First-principles data

near-interface Si dangling bond (back bonds: 2 N, 1 O) in Si4O5N2 on Si(001), 1.9 Å into the amorphous Si4O5N2 from interface 1, total charge 0, reaction: Si-H + NH3 → Si-NH2 + H2 / DFT-HSE06 (remark: one path at one site in one model; an end point may not be fully relaxed; the path dips below its start; not checked against measurements) / initial-state energy E_IS referenced to the isolated neutral passivated dangling bond and NH3(g): 0.00 eV